Computed values

Calculations on NbMo3Se8 [No. 25] with LDA (remark: doubtful: it includes the strain energy of another functional's geometry) yield an energy of formation of -0.75 eV/atom.

Calculations on SnGeS2 [P4/nmm] with WC (remark: doubtful: it includes the strain energy of another functional's geometry) yield an energy of formation of -0.23 eV/atom.

With GGA-PBE, we obtain for an atomically thin sheet of TaS2 an energy of formation of -1.06 eV/atom.

Calculations on Li2NaAs [No. 225] with SevenNet-0 (machine-learned potential) yield an energy of formation of -0.59 eV/atom.

Calculations on Ga3As2Sb [No. 156] with r²SCAN yield an energy of formation of -0.35 eV/atom.

Calculations on ScAlO3 [No. 155] with r²SCAN (remark: doubtful: it includes the strain energy of another functional's geometry) yield an energy of formation of -3.53 eV/atom.

Calculations on TiTaSi2 [No. 25] with TPSS (remark: doubtful: it includes the strain energy of another functional's geometry) yield an energy of formation of -0.44 eV/atom.

Calculations on RuCo2NiSi8 [No. 160] with LAK (remark: doubtful: it includes the strain energy of another functional's geometry) yield an energy of formation of -0.19 eV/atom.

Calculations on TaCrN2 [Pmm2] with r²SCAN (remark: doubtful: it includes the strain energy of another functional's geometry) yield an energy of formation of -0.84 eV/atom.

Calculations on ZrO2 [No. 60] with LDA (remark: doubtful: it includes the strain energy of another functional's geometry) yield an energy of formation of -3.85 eV/atom. In experiments on ZrO2 (phase not stated), the formation enthalpy is -258.2 kcal/mol, or -3.732 eV/atom (298 K).

Calculations on AuScSSe [Pmm2] with LDA (remark: doubtful: it includes the strain energy of another functional's geometry) yield an energy of formation of -1.08 eV/atom.

With GGA-PBE, we obtain for NiCo2Sn2 [P3m1] an energy of formation of 0.08 eV/atom.

With LDA, we obtain for KCu3MnS4 [No. 215] (remark: doubtful: it includes the strain energy of another functional's geometry) an energy of formation of -0.54 eV/atom.

Calculations on Na2TiMoO6 [R3] with rev-vdW-DF2 (remark: doubtful: it includes the strain energy of another functional's geometry) yield an energy of formation of -2.50 eV/atom.

Calculations on SiSn [Pm-3m] with vdW-DF-cx yield an energy of formation of 0.36 eV/atom.

With GGA-PBE, we obtain for CdZnSiO4 [Imma] (remark: doubtful: it includes the strain energy of another functional's geometry) an energy of formation of -1.75 eV/atom.